Computed values

Task: estimate the r2SCAN meta-GGA result for Sr2RuPdN in P4/mmm.
Answer: interband ε2 (0.5 eV) 36, interband ε2 (0.75 eV) 41, interband ε2 (1 eV) 26, interband ε2 (1.25 eV) 18, interband ε2 (1.5 eV) 11 and interband ε2 (2 eV) 7.7

Q: What does r2SCAN meta-GGA give for La4Cu2In5 in P2/m?
A: The field gradient Vzz (Cu) is 4.48 ×10²¹ V/m², the field gradient's asymmetry (Cu) is 0.79, the quadrupole coupling size (Cu) is 23.8 MHz and the highest NQR line (Cu) is 13.1 MHz.